Calculated properties

1. NiAl in Pm-3m, S trapped at a vacancy of Al: r2SCAN (remark: not checked against measurements; the lone vacancy reconstructs, with one Ni atom moved from its own site to a site of Al) log10 of the vacancy concentration per host atom required to trap 50% of the S at 100 °C -51.6, log10 of the vacancy concentration per host atom required to trap 50% of the S at 400 °C -28.7, log10 of the vacancy concentration per host atom required to trap 50% of the S at 800 °C -18.1
2. gas-phase reaction MoOF4 + Si(CH3)(OSiH3)3 → Mo(OSi(OSiH3)3)(CH3)F4, second reactant: a molecular model of a methyl; surface modeled: a low-k organosilicate: ωB97M-V//ωB97X-D3(BJ) (remark: not checked against measurements) enthalpy of reaction at 298 K 15.6 kJ/mol, reaction Gibbs free energy (T = 100 °C, p = 1 bar) 85.5 kJ/mol, reaction Gibbs free energy (T = 200 °C, p = 1 bar) 104.6 kJ/mol, reaction Gibbs free energy (T = 300 °C, p = 1 bar) 123.5 kJ/mol, reaction Gibbs free energy (T = 400 °C, p = 1 bar) 142.3 kJ/mol
3. amorphous InGaZnO4 of low density (5.24 g/cm³), O atom (bonded to 3 In and 1 Ga; 3.23 Å from the defect) at an O vacancy holding one H (charge -1; as H on metal; the missing O was bonded to 2 Ga and 1 Zn; nearest metals Zn at 1.5 Å, Ga at 1.7 Å, Ga at 2.1 Å, In at 3.3 Å and In at 3.8 Å): r2SCAN (remark: not checked against measurements; a learned potential made the glass; metals trap two of the electrons, and in HSE06 such forms are almost never as stable as charge +1; without the cell's charged background, about 0.2 eV higher per unit of positive charge; with the core hole its sign may differ) initial-state O 1s core-level shift (CLS) from the mean O binding energy in the defect-free film -0.06 eV, initial-state O 1s core-level shift (CLS) from the same atom's binding energy in the pristine structure -0.03 eV
4. bare Pt(111), one impact of a neutral 4 eV Xe atom, incident at 45° from the normal, on a line that passes 1.53 Å from Pt at the top and 1.54 Å from Pt at the top, slab at 0 K, at the moment of the greatest force on the projectile: r2SCAN+rVV10 on r2SCAN geometries (remark: not checked against measurements; one trajectory, not a mean) potential energy V (zero for the slab at rest with the projectile far away) 1.25 eV
5. gas-phase dissociation GeCl3(NEtMe) → GeCl2(NEtMe) + Cl: r2SCAN-D4//ωB97X-D3(BJ) (remark: not checked against measurements) bond dissociation energy (BDE) at 0 K 3.62 eV
6. excess fluorine atom in a-Mo2C, mean value for the set of cells: r2SCAN on a learned potential's geometries (remark: an unconverged hop may be higher; a learned potential made the glass) mean hop length along the easiest endless path 1.4 Å
7. epsilon-NNi3, crystal structure from r2SCAN: PBEsol areal ballistic conductance for transport normal to the (0001) plane 0.685 ×10¹⁵ S/m², areal ballistic conductance for transport normal to the (10-10) plane 0.416 ×10¹⁵ S/m², areal ballistic conductance for transport normal to the (11-20) plane 0.418 ×10¹⁵ S/m², areal ballistic conductance for transport normal to the (10-11) plane 0.556 ×10¹⁵ S/m²
8. amorphous In-Zn oxide (In:Zn = 1:3), Zn atom (bonded to 4 O at 2.00 to 2.11 Å), defect-free, quenched sample 4: r2SCAN (remark: such values missed their lab check; a learned potential made the glass) ⁶⁷Zn quadrupolar coupling constant C_Q -17.7 MHz, electric field gradient asymmetry parameter 0.49
9. Al(N(CH3)2)F2 adsorbate on a γ-TiAl(110) slab with a terminating Al layer: r2SCAN+rVV10//rev-vdW-DF2 (remark: the same calculation in rev-vdW-DF2 missed its lab check; the slab's lower magnetic state isn't used) ΔE_ads (negative for stable adsorption) -2.81 eV, E_f [Al(s)/CH4(g)/NH3(g)/HF(g)/H2(g) references] -3.60 eV
10. OH-terminated m-HfO2(-111) (terminal OH: 2.3 nm⁻², bridging OH: 2.3 nm⁻²), F atom (bonded to C, and to Hf of the surface) of intact adsorbed hexafluoroacetylacetone (enol), surface coverage 0.76 nm⁻²: PBEsol ΔSCF on r2SCAN+rVV10 geometries (remark: its lab check passed, but had no case like this; at best metastable, as a reacted form is lower; a bond of the surface opens) F 1s XPS binding energy referred to the vacuum level of the surface before adsorption and calibrated to a single measured peak 692.92 eV
11. amorphous indium gallium zinc oxide with an atomic ratio of In:Ga:Zn = 4:2:3, In atom (with a share of the trapped electrons; neighbours O at 2.13, 2.13, 2.22 and 2.31 Å; nearest metal Ga at 2.57 Å; 3.84 Å from the defect) at interstitial H (charge -1; as a hydroxyl; nearest metals Zn at 2.4 Å, Zn at 2.6 Å, Ga at 2.7 Å, In at 2.8 Å and In at 2.8 Å): r2SCAN (remark: such values missed their lab check, which had only other elements; a learned potential made the glass; metals trap two of the electrons, and in HSE06 such forms are almost never as stable as charge +1) ¹¹⁵In quadrupolar coupling constant C_Q -387 MHz, electric field gradient asymmetry parameter 0.89
12. dissociation of SiIOC(CH3)(CHC(CH3)(O))* into acac* and SiI* on Ru/Si-terminated RuSi(110) (CsCl structure), acac: acetylacetonate: r2SCAN+rVV10//rev-vdW-DF2 (remark: not checked against measurements) ΔE of reaction with adsorbates at infinite separation 0.59 eV
13. O-covered Mo(110) (0.50 ML, threefold sites, 2×1), C atom (in CH3O; bonded to 3 H and O) of the adsorbed product of the step MeOH → OMe* + H* (MeOH dissociates at a bond to H), surface coverage 0.89 nm⁻²: RPBE ΔSCF on r2SCAN+rVV10 geometries (remark: the product may have lower forms) BE(C 1s) relative to the Fermi edge with single-line experimental calibration 285.96 eV
14. gaseous Se(vinyl), name: vinylselenium: ωB97M-V without VV10//ωB97X-D3(BJ) dipole moment μ 1.79 D
15. cubic Al2Lu in Fd-3m, native lutetium interstitial (Lu_i), lowest-energy non-dumbbell interstitial found, in an open site: PBEsol + dilute-defect thermodynamics (remark: not checked against measurements) effective defect formation energy E_f,eff from the local Arrhenius slope of concentration at 300 °C, stoichiometric compound 5.80 eV, effective formation energy at 300 °C with 0.2 at.% excess Al 6.80 eV, effective formation energy at 300 °C with 0.2 at.% excess Lu 4.81 eV
16. H-passivated Si(001)-2×1, band of the Ge-H stretch of GeH bonded to three Si (one mode per cell) at the reacting site after the step H* + H* → H2(g) (with one atom from each of two neighbouring top atoms that aren't dimerised (SiH-H and GeH-H); each site atom also has an outer H), 2.4 nm² supercell: rev-vdW-DF2 (remark: the product may have lower forms) mean bond distance of the stretching bonds 1.553 Å
17. O vacancy decorated with 2 Cl atoms near the amorphous HfO2/amorphous In2O3 interface, depth in a-In2O3 = 0.6 Å, relative to interface 1: HSE06 (remark: one site in one model) total spin magnetisation in charge state +2 0.00 μB
18. B2 RuAl in Pm-3m, Nb on Ru's site: RPBE (remark: not checked against measurements) defect relaxation volume 7.2 Å³, formation energy sensitivity to equibiaxial tensile strain in the (001) plane, ∂E_form/∂ε -93 meV/%, strain derivative of the defect formation energy under uniaxial tension along [100] -32 meV/%
19. In-Ga-O in the amorphous phase (In:Ga at. ratio 1:5), Ga atom (neighbours O at 1.84, 1.89, 1.96, 2.00 and 2.03 Å; nearest metal Ga at 3.07 Å; 2.43 Å from the defect) at interstitial H (charge +1; as a hydroxyl; nearest metals Ga at 2.3 Å, Ga at 2.4 Å, Ga at 2.5 Å, Ga at 2.8 Å and Ga at 3.4 Å): r2SCAN ΔSCF (remark: not checked against measurements; a learned potential made the glass; includes a lasting rearrangement of the glass; without the cell's charged background, about 0.2 eV higher per unit of positive charge) Ga 2p core-level binding energy shift relative to the Ga average in the defect-free film 0.21 eV
20. gas-phase negative-ion formation process TiH + e⁻ → H + Ti⁻: r2SCAN-D4//ωB97X-D3(BJ) (remark: not checked against measurements) thermodynamic threshold energy at 0 K 2.16 eV
21. an isolated pair of neutral Al and Zr atoms, lowest electronic state found, head-on collision, by centre-of-mass energy: scalar-relativistic r2SCAN (remark: not checked against measurements) distance of closest approach r0 at E = 300 eV 0.737 Å, distance of closest approach r0 at E = 1000 eV 0.508 Å, distance of closest approach r0 at E = 3000 eV 0.3343 Å
22. freestanding (-111)-oriented monoclinic Hf0.5Zr0.5O2 (P21/c) thin film with a thickness of 8 cation layers, cations ordered in alternating Hf and Zr planes, 4 H2O per surface, in-plane cell area 44 Å²: r2SCAN+rVV10 (remark: not checked against measurements; some molecules are loosely bound and turn easily; sensitive to the arrangement of H) absolute difference in E_vac between the top and bottom surfaces 0.05 eV, change in ionization potential relative to the bare film (from the bulk VBM, averaged over both surfaces) -1.67 eV
23. TeZn, chlorine interstitial (Cl_i), chemical potentials referenced to the elemental phases: HSE06 (remark: a lower state may be missing; not checked against measurements) defect formation enthalpy with the Fermi energy at midgap 1.06 eV, energetically most favorable charge state, Fermi level halfway between VBM and CBM -1 e, defect formation energy at the valence band maximum (q = +1) 0.46 eV, defect formation energy at the valence band maximum (q = -1) 2.23 eV
24. gaseous Al(vinyl)2, name: divinylaluminium: binary-encounter-Bethe (BEB) theory on Hartree-Fock orbitals with an ωB97M-V threshold (remark: not checked against measurements) electron-impact ionisation rate coefficient for Maxwellian electrons at kT = 2 eV 1e-15 m³/s, electron-impact ionisation rate coefficient for Maxwellian electrons at kT = 3 eV 5.5e-15 m³/s, electron-impact ionisation rate coefficient for Maxwellian electrons at kT = 5 eV 2.6e-14 m³/s, electron-impact ionisation rate coefficient for Maxwellian electrons at kT = 10 eV 1.1e-13 m³/s